Simulation summary

GGA-PBEsol gives K3LiO2Rb2Te (No. 25) an effective mass of electrons of 0.38 m₀.
r²SCAN gives As3Mg2SbSr4 (No. 8) (remark: doubtful) an effective mass of electrons of 0.35 m₀.
MS1 predicts that FH2K2Rb (No. 139) has an effective mass of electrons of 0.86 m₀.
GGA-PBEsol predicts that lithium thioindate (LiInS2) (No. 31) has an effective mass of electrons of 0.25 m₀.
MS1 predicts that Be5STe4 (No. 160) has an effective mass of electrons of 0.38 m₀.
r²SCAN predicts that Ag2AlInO4 (No. 164) has an effective mass of electrons of 0.38 m₀.
rev-vdW-DF2 predicts that Li2MgSnTe4 (No. 82) (remark: doubtful) has an effective mass of electrons of 0.42 m₀.
r²SCAN predicts that F6MgPd (No. 225) has an effective mass of electrons of 1.18 m₀.